m-hafnium(IV) oxide, La–La defect pair (LaHf–LaHf), charge -1, spin 1/2, about C1 symmetry, nucleus: La with 7 O at 2.24 to 2.44 Å, part of the defect, 4.36 Å from the atom with the most spin by DFT-HSE06 (remark: this charge is never the stable one; the isotropic part lacks core polarization) → ¹³⁹La A-tensor principal component (smallest in magnitude) 5.69 MHz, intermediate-magnitude principal value of the ¹³⁹La hyperfine tensor 5.77 MHz, eigenvalue of the ¹³⁹La hyperfine interaction tensor with the largest absolute value 14.6 MHz